First-principles data

We ran DFT (PBEsol) on a (100)-oriented ZnSrSb$_{2}$ surface [No. 139] (6.5 Å film) and found that its surface energy is 0.71 J/m².
When a (100)-oriented MnMgRbCl$_{6}$ surface [No. 5] (6.5 Å film) is calculated with HSE06 hybrid DFT, the surface energy is 0.11 J/m².